DFT results

1. intermetallic Y$_2$Ag$_3$Cd$_3$ (R3m): r2SCAN meta-GGA bare plasma frequency ω$_{pl}$ 4.35 eV, root-mean-square Fermi velocity 5.44 ×10⁵ m/s, ρ$_{0λ}$ product 15.8 ×10⁻¹⁶ Ω m², minimum plasma frequency 4.29 eV, largest principal value of ω$_p$ 4.45 eV, resistivity scaling figure of merit ρλ for the best axis 15.5 ×10⁻¹⁶ Ω m²
2. iron platinum antimonide FePtSb$_4$ (P2/m): r2SCAN meta-GGA worst-axis ρ$_{0λ}$ 101 ×10⁻¹⁶ Ω m²
3. pyrochlore Bi$_2$O$_7$Zr$_2$: r2SCAN meta-GGA shear modulus G 76.6 GPa, modulus of elasticity in tension 199 GPa, Poisson ratio (ν) 0.30, mass density 7.67 g/cm^3, bulk modulus 166 GPa, universal elastic anisotropy index 0.01
4. Br$_2$I$_4$Rb$_2$Zr (I4/mmm): r2SCAN+rVV10 DOS-weighted average of E − E$_{VBM}$ over occupied Br 4p states -2.07 eV